Within HSE06, CdMg₂Se₃ in C2/m is found to have a theoretical smallest direct gap of 1.696 eV.

Ag4Mg5Ga in P4/mmm was studied in PBEsol, where its volume equals 18 Å³ per atom.